1. GeO12Sr4Ti3 in Im-3m: rev-vdW-DF2 E_f -3.14 eV atom⁻¹
2. C2Te2Th2Tl in C2/m: r2SCAN+rVV10 E_f -0.83 eV atom⁻¹
3. antiperovskite Ca3NSb: r2SCAN+rVV10 E_f -1.33 eV atom⁻¹
4. As2Co2Tb in I4/mmm: r2SCAN E_f -0.73 eV atom⁻¹
5. Eu2F2O in P-3m1: r2SCAN E_f -3.59 eV atom⁻¹
6. Ag2Ba3LiPd6 in R-3m, spin-restricted: r2SCAN E_f -0.48 eV atom⁻¹
7. Au5CsSn4 in P-3m1: PBE E_f -0.18 eV atom⁻¹
8. FePdSb in P4/nmm: r2SCAN E_f -0.15 eV atom⁻¹